{"compound": "melt-quenched amorphous 78HfO2·22Lu2O3", "method": "r²SCAN+rVV10", "remark": "a learned potential made the glass; this method failed its lab check; its conductivities tend to be low", "Allen-Feldman thermal conductivity (100 K) [W/(m K)]": 0.404, "Allen-Feldman thermal conductivity (150 K) [W/(m K)]": 0.551, "Allen-Feldman thermal conductivity (200 K) [W/(m K)]": 0.663, "Allen-Feldman thermal conductivity (250 K) [W/(m K)]": 0.744, "Allen-Feldman thermal conductivity (400 K) [W/(m K)]": 0.872, "Allen-Feldman thermal conductivity (500 K) [W/(m K)]": 0.911}
{"compound": "amorphous Si72N28 at 2.377 g/cm³", "method": "r²SCAN+rVV10", "remark": "a learned potential made the glass; this method failed its lab check; its conductivities tend to be low", "Allen-Feldman thermal conductivity (600 K) [W/(m K)]": 0.881}
{"compound": "amorphous Si68Ca25Zr7 oxynitride with 5% N", "method": "r²SCAN+rVV10", "remark": "a learned potential made the glass; this method failed its lab check; its conductivities tend to be low", "Allen-Feldman thermal conductivity (600 K) [W/(m K)]": 0.940}
{"compound": "amorphous Ge17Te83", "method": "r²SCAN+rVV10", "remark": "a learned potential made the glass; this method failed its lab check; its conductivities tend to be low", "Allen-Feldman thermal conductivity (600 K) [W/(m K)]": 0.128}
{"compound": "melt-quenched amorphous Si0.56Mg0.44O0.654N0.604", "method": "r²SCAN+rVV10", "remark": "a learned potential made the glass; this method failed its lab check; its conductivities tend to be low", "Allen-Feldman thermal conductivity (100 K) [W/(m K)]": 0.522, "Allen-Feldman thermal conductivity (150 K) [W/(m K)]": 0.794, "Allen-Feldman thermal conductivity (200 K) [W/(m K)]": 0.988, "Allen-Feldman thermal conductivity (250 K) [W/(m K)]": 1.13, "Allen-Feldman thermal conductivity (400 K) [W/(m K)]": 1.35, "Allen-Feldman thermal conductivity (500 K) [W/(m K)]": 1.43}
{"compound": "melt-quenched amorphous 63.6Ta2O5·23.4Al2O3·13.1ZrO2", "method": "r²SCAN+rVV10", "remark": "a learned potential made the glass; this method failed its lab check; its conductivities tend to be low", "Allen-Feldman thermal conductivity (600 K) [W/(m K)]": 0.852}
{"compound": "melt-quenched amorphous P11Se89", "method": "r²SCAN+rVV10", "remark": "a learned potential made the glass; this method failed its lab check; its conductivities tend to be low", "Allen-Feldman thermal conductivity (100 K) [W/(m K)]": 0.126, "Allen-Feldman thermal conductivity (150 K) [W/(m K)]": 0.132, "Allen-Feldman thermal conductivity (200 K) [W/(m K)]": 0.134, "Allen-Feldman thermal conductivity (250 K) [W/(m K)]": 0.135, "Allen-Feldman thermal conductivity (400 K) [W/(m K)]": 0.137, "Allen-Feldman thermal conductivity (500 K) [W/(m K)]": 0.137}
{"compound": "melt-quenched amorphous 87SiO2·8.5Al2O3·4.5Na2O", "method": "r²SCAN+rVV10", "remark": "a learned potential made the glass; the cells have voids; this method failed its lab check; its conductivities tend to be low", "Allen-Feldman thermal conductivity (600 K) [W/(m K)]": 1.06}